First-principles data

Q: What does r2SCAN with HSE06 band edges give for the Ti_Ag defect in Ag2Ti4O9 (No. 12) (Wyckoff position 4i (0.02, 0, 0.38), chemical potentials set by the decomposition products) (remark: further charges may be stable)?
A: The ΔHf (EF = E_VBM + Eg/2) is 5.59 eV.